First-principles data

| Compound | Theory | Remark | Cu interstitial/interstitialcy migration energy, [1-45] direction [eV] |
|---|---|---|---|
| Cu transport along the Σ7 symmetric tilt grain boundary of fcc Rh (boundary plane (321), tilt axis [-111]) | DFT-PBEsol | the same calculation in r2SCAN missed its lab check; may depend on the cell's width | 2.19 |